Simulation summary

Q: What does one-shot HSE06 on r2SCAN+rVV10 orbitals and geometries give for a free-standing (010) film of 6 cation layers cut from polar orthorhombic (Pca21) HfO2 (polar axis c, with 2 HCl taken up on each face per 26 Å² cell) (remark: this method missed its lab check; sensitive to the arrangement of H; the k-mesh can miss a band edge)?
A: The ionisation energy I from bulk Ev (mean of top and bottom faces) is 9.52 eV.

Task: estimate the one-shot HSE06 on r2SCAN+rVV10 orbitals and geometries result for an isolated slab with 4 metal-atom layers built from bulk ferroelectric Pca21 ZrO2 in the (001) orientation (polar axis along c, 1×2 supercell, 1 O²⁻ transferred from the negative to the positive surface per 53 Å²) (remark: not checked against measurements; it may have no barrier to the lower form; only metastable; the k-mesh can miss a band edge).
Answer: IE (positive polar face) 7.21 eV, IE of the P⁻ face 8.08 eV, electron affinity (EA) on the face with positive polarisation charge 2.80 eV, electron affinity of the negative polar surface 3.67 eV and theoretical electronic band gap (counting any surface states) 4.41 eV